With DFT (r2SCAN), we obtain for triclinic ZnTaO3 (P-1, no. 2) an average volume per atom of 14 Å³/atom.